Simulation summary

KNaAgBr3 in P21/m, No. 11
functional: r2SCAN+rVV10
energy separation ΔE to the next valence band: 0.01 eV

WCrP in Pnma, No. 62
functional: r2SCAN
first-neighbor distance r(Cr–P): 2.28 Å
first-neighbor distance r(W–P): 2.54 Å

Pb2MgTeO6 in R-3
functional: r2SCAN
first-neighbor distance r(Te–O): 1.93 Å
first-neighbor distance r(Mg–O): 2.09 Å
first-neighbor distance r(Pb–O): 2.63 Å

SrZr4(AsO4)6 in R-3
functional: r2SCAN shifted to the HSE06 gap
refractive index for 589 nm light polarised normal to the c axis: 1.72
n (E ∥ c, λ = 589 nm): 1.73

Na2CuBe2O4 in C2/m, No. 12
functional: r2SCAN
m_h* along a: 9.7 m0
hole effective mass along the b axis: 10 m0

Zr3Rh2PdZnAl2 in Amm2, No. 38
functional: r2SCAN
first-neighbor distance r(Pd–Al): 2.53 Å
first-neighbor distance r(Pd–Zn): 2.60 Å
first-neighbor distance r(Rh–Al): 2.68 Å
first-neighbor distance r(Zr–Rh): 2.76 Å

CePdP in P63/mmc
functional: r2SCAN
reflectance at a wavelength of 450 nm: 40 %
reflectance at a wavelength of 550 nm: 48 %
reflectance at a wavelength of 633 nm: 49 %
reflectance at a wavelength of 650 nm: 50 %

Rb2PtCl4F2 in I4/mmm, No. 139
functional: r2SCAN+rVV10
in-plane electron effective mass m*_ab: 0.59 m0
effective electron mass in the c direction: 16 m0

Y5NiS4 in C2/m, No. 12
functional: r2SCAN
E_form: -1.89 eV/atom

La3BS6 in Cmc21
functional: r2SCAN
E_form: -1.96 eV/atom

Hf2FeCo3 in R-3m, No. 166
functional: r2SCAN
absorptive part of the interband relative permittivity at 0.5 eV: 58
absorptive part of the interband relative permittivity at 0.75 eV: 47
absorptive part of the interband relative permittivity at 1 eV: 39
absorptive part of the interband relative permittivity at 1.25 eV: 33
absorptive part of the interband relative permittivity at 1.5 eV: 35
absorptive part of the interband relative permittivity at 2 eV: 30

Co2NiPd in P4/nmm
functional: r2SCAN
net magnetic moment μ: 1.22 μB per atom

Rb3Tl3GeO8 in R-3m, No. 166
functional: r2SCAN
formation energy relative to the convex hull: 76 meV atom⁻¹
E_coh: 3.58 eV/atom
D_calc: 7.08 g/cm3
E_form (SOC): -1.225 eV/atom

CaAg6Al6 in Immm
functional: r2SCAN
modulus of rigidity: 40.3 GPa
Young's modulus (Y): 105 GPa
Poisson's ratio σ: 0.30
D_calc: 6.18 g/cm3
incompressibility K: 89.4 GPa
A^U: 0.27

Ba3GeS5 in I4/mcm, No. 140
functional: HSE06
calculated min. direct gap: 2.74 eV
calculated energy gap including spin-orbit interaction: 2.74 eV
measured: Ba3GeS5 (orthorhombic, Pnma): band gap 3.0 eV (single crystal)

PbTi4S8 in R-3m
functional: r2SCAN
saturation magnetization: 0.037 T
spin polarization P at the Fermi energy: 13 %